| Formula | Symmetry | Case | observed | Method | Remark | Result |
|---|---|---|---|---|---|---|
| Ga3NPAs | P3m1 | +2.4% (11-20) biaxial strain | - | PET-OMat-S (machine-learned potential) | - | volume 19.2 Å³/atom |
| Sr4ZrTi3O12 | Pmmm | (010) biaxial strain, ε_∥ = +1%, ε_⊥ = 0 | - | MS2 | - | theoretical smallest direct gap 2.418 eV |
| rock-salt vanadium(IV) carbide | - | (001) biaxial strain, ε_∥ = +1.6%, ε_⊥ = 0 | - | PET-MAD-S 1.6 (machine-learned potential) | - | energy relative to the unstrained cell 8.538 meV/atom; mean in-plane stress, positive in tension 9.201 GPa |
| elemental sulfur (S) | P3_121 | +0.8% (11-20) biaxial strain | unstrained S (orthorhombic (rhombic), Fddd): highest zone-centre phonon = 473 cm⁻¹ (polycrystal, 300 K, Raman-active Ag internal mode, Raman scattering) | PBE+D4 | without LO-TO splitting | highest zone-center phonon 457 cm-1 |
| NbP4 | P4/mmm | - | - | GGA-PBE | - | transverse speed of sound in a polycrystal 4.146 km/s; elastic Debye temperature 534.6 K |
| In3BAs3Bi | Amm2 | - | - | GGA-PBEsol | - | bulk modulus 55 GPa |
| YNb | Cm | - | - | GGA-PBE | - | lattice constant a 9.313 Å; lattice constant b 6.001 Å; lattice constant c 6.039 Å; density 6.152 g/cm³; mean distance to the nearest neighbour 2.903 Å; β of the conventional cell 119.3 ° |
| Mg3Cu3S5Se | P3m1 | - | - | r²SCAN | - | theoretical band gap 0.00 eV |
| MgCdSnGeO6 | R3 | - | - | GGA-PBEsol | - | hole mass (harmonic mean over directions) 1.894 m_e |
| GeSc4Te7 | P-3m1 | +0.8% (0001) biaxial strain | - | LAK | - | electron effective mass 0.69 m_e |
| Pt2Al3 | P-3m1 | - | - | CHGNet 0.3.0 (machine-learned potential) | - | lowest optical phonon at the zone centre (negative if imaginary) 69.21 cm⁻¹ |
| TaNb2AsO10 | Pm | -3% axial strain in the [010] direction | - | SCAN | - | hole mass (harmonic mean over directions) 1.787 m_e |
| BeZnSe2 | P3m1 | shear strain of +1.5% between the [1-100] and [0001] directions | - | PET-OMat-S (machine-learned potential) | without LO-TO splitting | highest zone-center phonon 495 cm-1 |
| Na2LiVO3 | Pnnm | - | - | PBE+U | - | magnetic moment 0.00 μB/atom |
| WSnS4 | P-6m2 | - | - | rev-vdW-DF2 | - | theoretical band gap 0.00 eV |
| MnBi2Te4 | R-3m | - | - | TPSS | doubtful: it includes the strain energy of another functional's geometry | formation energy -0.21 eV/atom |
| TaPtSe2Te2 | P2/m | - | - | optB88-vdW | doubtful: the average over energy may be far from the value at the Fermi level itself, and can even change the other way | density of states within about 0.2 eV of the Fermi level 0.631 states/eV per atom |
| GaAl3N4 | P-4m2 | at 10 GPa | - | PBEsol+D3 | - | volume 10.3 Å³/atom |
| In3Na5O4 | Pm | - | - | GGA-PBEsol | - | formation energy -1.04 eV/atom |
| WMoTe4 | Pmmn | ε = +1.5% along [001], all other strain components zero | - | LDA | - | theoretical band gap 0.74 eV |
| La2ZnVO6 | P4/mmm | - | - | GGA-PBE | doubtful: it includes the strain energy of another functional's geometry | formation energy -2.74 eV/atom |
| ZrHfN2 | Pmmn | - | - | GGA-PBE | - | density 10.38 g/cm³; mean distance to the nearest neighbour 2.254 Å; lattice constant a 3.223 Å; lattice constant b 4.566 Å; lattice constant c 6.472 Å; mean distance from the Hf site to its 6 nearest neighbours 2.260 Å |
| Zn2HfGeO6 | R3 | - | - | GGA-PBEsol | - | hole mass (harmonic mean over directions) 3.376 m_e |
| CuCo2Ni | I4/mmm | - | - | SevenNet-l3i5 (machine-learned potential) | - | elastic constant C44 122.6 GPa; Poisson's ratio (Hill average) 0.344; longitudinal speed of sound in a polycrystal 6.260 km/s; transverse speed of sound in a polycrystal 3.051 km/s; elastic Debye temperature 457.4 K |